the cleavage of adsorbed SiClN(CH₃)₂ into adsorbed SiN(CH₃)₂ and one Cl adatom on the Si-terminated (021) face of TiSi₂ in the C49 structure (lattice constants ordered a < c < b) was studied in rev-vdW-DF2, where its length of the breaking Si-Cl bond in the transition state equals 2.39 angstrom, its imaginary frequency of the transition state (magnitude, rigid slab) equals 68 cm-1, its Q_ads^TS (Bader, net) equals -0.34 e and its ΔZPE‡ (forward) equals -0.04 eV. SiClN(CH₃)₂* → SiN(CH₃)₂* + Cl* on Co/Si-terminated CoSi(100) was studied in rev-vdW-DF2 (remark: the saddle has no imaginary mode on a rigid slab; an earlier saddle may be higher), where its length of the breaking Si-Cl bond in the transition state equals 2.74 angstrom, its Q_ads^TS (Bader, net) equals -0.07 e and its ΔZPE‡ (forward) equals -0.06 eV. the reaction SiCl2F* → SiClF* + Cl* on Si-terminated tetragonal MoSi2(112) was studied in rev-vdW-DF2 (remark: the saddle has no imaginary mode on a rigid slab), where its length of the breaking Si-Cl bond in the transition state equals 2.68 angstrom, its Q_ads^TS (Bader, net) equals -0.69 e and its ΔZPE‡ (forward) equals -0.02 eV. Within rev-vdW-DF2, the elementary step SiCl₂* + * → SiCl* + Cl* on Ir(111) is found to have a length of the breaking Si-Cl bond in the transition state of 2.63 angstrom, an imaginary frequency of the transition state (magnitude, rigid slab) of 128 cm-1, a Q_ads^TS (Bader, net) of 0.65 e and a ΔZPE‡ (forward) of -0.02 eV. the elementary step SiCl₂CH₃* + * → SiClCH₃* + Cl* on W(110) was studied in rev-vdW-DF2 (remark: further bonds break past the saddle), where its length of the breaking Si-Cl bond in the transition state equals 2.62 angstrom, its imaginary frequency of the transition state (magnitude, rigid slab) equals 95 cm-1, its Q_ads^TS (Bader, net) equals -0.60 e and its ΔZPE‡ (forward) equals -0.02 eV. Within rev-vdW-DF2, *SiClF₂ → *SiF₂ + *Cl on NiSi₂(111) (Si-terminated) is found to have a length of the breaking Si-Cl bond in the transition state of 2.32 angstrom, an imaginary frequency of the transition state (magnitude, rigid slab) of 66 cm-1, a Q_ads^TS (Bader, net) of -0.27 e and a ΔZPE‡ (forward) of -0.02 eV. the reaction SiCl2CH3* → SiClCH3* + Cl* on Si-terminated TaSi2(10-12) was studied in rev-vdW-DF2, where its length of the breaking Si-Cl bond in the transition state equals 2.50 angstrom, its imaginary frequency of the transition state (magnitude, rigid slab) equals 54 cm-1, its Q_ads^TS (Bader, net) equals -0.68 e and its ΔZPE‡ (forward) equals -0.02 eV. *SiClOH → *SiOH + *Cl on Mo₅Si₃(110) (Si-terminated) was studied in rev-vdW-DF2, where its length of the breaking Si-Cl bond in the transition state equals 2.96 angstrom, its imaginary frequency of the transition state (magnitude, rigid slab) equals 97 cm-1, its Q_ads^TS (Bader, net) equals -0.56 e and its ΔZPE‡ (forward) equals -0.02 eV. Cl loss from SiCl₂N(CH₃)₂* to give SiClN(CH₃)₂* and Cl* on the Si-terminated (210) facet of TiSi (axis convention b < c < a) was studied in rev-vdW-DF2, where its length of the breaking Si-Cl bond in the transition state equals 2.65 angstrom, its imaginary frequency of the transition state (magnitude, rigid slab) equals 100 cm-1, its Q_ads^TS (Bader, net) equals -0.79 e and its ΔZPE‡ (forward) equals -0.01 eV. the reaction SiCl2* → SiCl* + Cl* on Ru/Si-terminated CsCl-type RuSi(110) was studied in rev-vdW-DF2, where its length of the breaking Si-Cl bond in the transition state equals 2.58 angstrom, its imaginary frequency of the transition state (magnitude, rigid slab) equals 67 cm-1, its Q_ads^TS (Bader, net) equals -0.03 e and its ΔZPE‡ (forward) equals -0.02 eV. the dissociation of SiCl₂N(C(CH₃)(NCH(CH₃)₂))(CH(CH₃)₂)* into SiClN(C(CH₃)(NCH(CH₃)₂))(CH(CH₃)₂)* and Cl* on Ni/Si-terminated NiSi(111) was studied in rev-vdW-DF2 (remark: the barrier may be too low, as DFT didn't follow the whole path), where its length of the breaking Si-Cl bond in the transition state equals 2.68 angstrom, its imaginary frequency of the transition state (magnitude, rigid slab) equals 26 cm-1, its Q_ads^TS (Bader, net) equals -1.45 e and its ΔZPE‡ (forward) equals -0.07 eV. SiCl₂* -> SiCl* + Cl* on δ-Ni₂Si(100) with Ni termination, in the b < a < c setting was studied in rev-vdW-DF2, where its length of the breaking Si-Cl bond in the transition state equals 2.75 angstrom, its imaginary frequency of the transition state (magnitude, rigid slab) equals 68 cm-1, its Q_ads^TS (Bader, net) equals -0.07 e and its ΔZPE‡ (forward) equals -0.01 eV. *SiCl₂F → *SiClF + *Cl on CoSi₂(111) (Si-terminated) was studied in rev-vdW-DF2, where its length of the breaking Si-Cl bond in the transition state equals 2.90 angstrom, its imaginary frequency of the transition state (magnitude, rigid slab) equals 62 cm-1, its Q_ads^TS (Bader, net) equals -0.51 e and its ΔZPE‡ (forward) equals -0.02 eV. the elementary step SiHCl₃* + * → SiHCl₂* + Cl* on Mo(321) was studied in rev-vdW-DF2 (remark: it probably has a faster way to split; the saddle is mainly another motion than the bond's breaking; further bonds break past the saddle), where its length of the breaking Si-Cl bond in the transition state equals 2.12 angstrom, its imaginary frequency of the transition state (magnitude, rigid slab) equals 110 cm-1, its Q_ads^TS (Bader, net) equals -0.29 e and its ΔZPE‡ (forward) equals 0.00 eV. Within rev-vdW-DF2, the reaction SiCl(CH3)3* → Si(CH3)3* + Cl* on Ni(111) is found to have a length of the breaking Si-Cl bond in the transition state of 2.42 angstrom, an imaginary frequency of the transition state (magnitude, rigid slab) of 124 cm-1, a Q_ads^TS (Bader, net) of -0.04 e and a ΔZPE‡ (forward) of -0.01 eV. Within rev-vdW-DF2, the elementary step *SiCl → *Cl + *Si on Co(0001) is found to have a length of the breaking Si-Cl bond in the transition state of 2.42 angstrom, an imaginary frequency of the transition state (magnitude, rigid slab) of 68 cm-1, a Q_ads^TS (Bader, net) of -0.02 e and a ΔZPE‡ (forward) of -0.02 eV.